First-principles data

HSE06 hybrid DFT run on WSSe, nanosheet (remark: doubtful) finished: EA = 3.8 eV
PBE+D3(BJ) run on GaInS2, nanosheet, parallel-stacked bilayer with S directly above non-interfacial S (remark: doubtful) finished: EA = 4.3 eV
DFT-LDA run on InSe, sheet, two layers, parallel, Se over a hollow finished: EA = 4.7 eV
PW91 run on WS2, sheet, two layers, turned 180°, S over W finished: EA = 4.0 eV
DFT (PBE) run on PtSeTe, nanosheet (remark: doubtful) finished: EA = 4.6 eV
PBEsol+D3(BJ) run on SnS2, nanosheet, 180°-twisted bilayer, S-on-S stacking finished: EA = 5.6 eV
PBE+D3(BJ) run on BiSbTe3, nanosheet, bilayer, one layer rotated by 180°, Te directly above Sb finished: EA = 4.3 eV
PBE+D3(BJ) run on MoSe2, nanosheet, bilayer, parallel stacking, Se over Mo (remark: doubtful) finished: EA = 4.0 eV
vdW-DF-cx run on Bi2SeTe2, nanosheet, bilayer, parallel stacking, Te over Se finished: EA = 4.6 eV
HSE06 hybrid DFT run on WSTe, nanosheet, bilayer, one layer rotated by 180°, S directly above Te (remark: doubtful) finished: EA = 2.9 eV
r²SCAN+rVV10 run on Hf2N2IBr, nanosheet (remark: doubtful) finished: EA = 4.4 eV
DFT-LDA run on InS, nanosheet, bilayer, one layer rotated by 180°, S directly above In finished: EA = 5.1 eV
HSE06 hybrid DFT run on Zn2PI, sheet, two layers, parallel, I over P (remark: doubtful) finished: EA = 3.3 eV
r2SCAN meta-GGA run on MoSSe, nanosheet, 2L, θ = 0°, Se-over-hollow registry (remark: doubtful) finished: EA = 5.0 eV
HSE06@PBE run on PbCl2, sheet finished: EA = 4.0 eV
PBE+D4 run on Bi2Se3, nanosheet, bilayer, one layer rotated by 180°, Se directly above Bi finished: EA = 5.0 eV
HSE06 hybrid DFT run on Ga2SeS, sheet, two layers, turned 180°, Se over S (remark: doubtful) finished: EA = 3.9 eV
rev-vdW-DF2 run on WSeTe, nanosheet, 2L, θ = 0°, Te-over-hollow registry (remark: doubtful) finished: EA = 4.6 eV
PBEsol+D3 run on GaInTe2, nanosheet (remark: doubtful) finished: EA = 3.9 eV
PBEsol+D3 run on BiSbSe2Te, nanosheet, 180°-twisted bilayer, Se-on-Se stacking finished: EA = 4.8 eV
PBE+D3(BJ) run on CdCl2, sheet, two layers, parallel, Cl over Cd finished: EA = 4.2 eV
rev-vdW-DF2 run on MoTe2, sheet, two layers, turned 180°, Te over a hollow finished: EA = 4.0 eV
PBE+D3(BJ) run on GaInSe2, nanosheet, parallel bilayer, Se-on-Se stacking (remark: doubtful) finished: EA = 4.6 eV
HSEsol run on PtSe2, nanosheet, bilayer, parallel stacking, Se over Pt finished: EA = 4.5 eV
vdW-DF run on VTeSe, nanosheet (remark: doubtful) finished: EA = 4.7 eV
PBE+D3(BJ) run on HfSSe, nanosheet, bilayer, parallel stacking, S over Hf (remark: doubtful) finished: EA = 5.2 eV
DFT (PBE) run on WSe2, nanosheet, parallel bilayer, Se-on-Se stacking finished: EA = 3.5 eV
HSEsol run on SnSSe, nanosheet, bilayer, one layer rotated by 180°, Se directly above S (remark: doubtful) finished: EA = 5.6 eV
DFT-LDA run on GaTe, nanosheet, parallel bilayer, Te-on-Te stacking finished: EA = 4.3 eV
DFT-LDA run on ZrSSe, nanosheet, parallel bilayer, Se-on-Se stacking (remark: doubtful) finished: EA = 5.4 eV
r2SCAN meta-GGA run on GeBi2Te4, sheet (remark: doubtful) finished: EA = 4.1 eV
SCAN run on WTe2, nanosheet, bilayer, parallel stacking, Te over W (remark: doubtful) finished: EA = 3.7 eV